Calculated properties

Compound & Case & Theory & Remark & Quadrupole coupling C_Q of ¹⁷O [MHz] & Field-gradient asymmetry η \\
\hline
low-density non-crystalline InGaZnO₄ (mass density 5.53 g/cm³) & O atom (bonded to 4 In; 3.64 Å from the defect) at interstitial H (charge +1; as a hydroxyl; nearest metals Ga at 2.4 Å, Ga at 2.5 Å, In at 2.7 Å, Ga at 2.8 Å and In at 3.5 Å) & DFT (r2SCAN) & such values missed their lab check; a learned potential made the glass & 1.14 & 0.51 \\